the reaction Ru(cymene)(chd)(g) + 23/2 O3(g) → Ru(s) + 16 CO2(g) + 17/2 H2(g) + 5/2 H2O(g), chd: 1,3-cyclohexadiene, cymene: p-cymene
functional: ωB97M-V with measured sublimation enthalpies
remark: this method missed its lab check
enthalpy of reaction at 298 K: -93.15 eV

rhombohedral perovskite lanthanum aluminate, Ge at the Al position (Ge_Al), for atomic reservoirs at Δμ(Ge) = 0 eV and Δμ(Al) = 0 eV, zero being the pure element
functional: r2SCAN with HSE06 band edges
remark: not checked against measurements
E_f(q = +1, E_F = E_VBM): 1.33 eV
E_f(q = -1, E_F = E_VBM): 12.18 eV
formation energy ΔE_f with the Fermi level at the center of the bandgap: 3.99 eV

Mo (molybdenum) [#229], Ge on Mo's site at the ⟨100⟩ edge dislocation, b = ⟨100⟩, ξ ∥ ⟨011⟩, (011) glide plane, defect repeated periodically every 8.9 Å along the line
functional: PBEsol
remark: the same calculation in r2SCAN missed its lab check in other metals
defect–dislocation interaction energy, with attraction counted as positive: 1.51 eV

rearranged form of fluorinated β-Ga2O3(010), with terminal F and bridging F, recoil ejection of F from the surface, F atom 0.31 Å below the topmost atom, with 2 F-Ga bonds to the surface, recoil along the outward surface normal, 1.37 nm² cell, 0 K
functional: r2SCAN molecular dynamics
remark: not checked against measurements; from the kinematics of one elastic head-on hit from behind, so not a sputtering threshold
He ion energy required to give the threshold recoil in a head-on elastic collision: 11.5 eV
Ne ion energy required to give the threshold recoil in a head-on elastic collision: 6.61 eV
Ar ion energy required to give the threshold recoil in a head-on elastic collision: 7.55 eV
Kr ion energy required to give the threshold recoil in a head-on elastic collision: 11.0 eV
Xe ion energy required to give the threshold recoil in a head-on elastic collision: 14.9 eV
lowest primary electron energy able to impart the threshold recoil: 54.3 keV